First-principles data

Crystal & Space group & System & Functional & Remark & Formation energy from the elements [eV per atom] \\
\hline
ScPdSn & P6$_3$mc & - & DFT-HSE06 & doubtful: it includes the strain energy of another functional's geometry & -0.97 \\
Hf$_3$PbO$_8$ & I$\bar{4}$2m & - & DFT-r2SCAN & - & -3.03 \\
CaAgZnSi2 & I-4m2 & - & DFT-r2SCAN & - & -0.34 \\
SrNa2SiTe4 & I-42m & - & MS2 & doubtful: it includes the strain energy of another functional's geometry & -0.85 \\
ordered Ge$_{0.375}$Si$_{0.625}$ & R3m & - & MS-PBEl & - & 0.02 \\
ZnY$_2$F$_8$ & C2/m & - & DFT (LDA) & - & -3.99 \\
LaLuH$_4$ & P4/mmm & 1 + 1 superlattice & PBEsol+SOC & doubtful: it includes the strain energy of another functional's geometry & -0.69 \\
CaHfN$_2$ & P4/nmm & - & PET-OMat-S (machine-learned potential) & - & -1.49 \\
Ru$_2$CuNi & P4mm & - & DFT-PBEsol & - & 0.14 \\
CeCuGe & P6$_3$/mmc & - & DFT-HSE06 & - & -1.01 \\
BaAu2Ga2 & I4/mmm & - & rSCAN & doubtful: it includes the strain energy of another functional's geometry & -0.60 \\
YPt$_2$Al$_3$ & P6/mmm & - & PET-OMAD-S (machine-learned potential) & - & -0.99 \\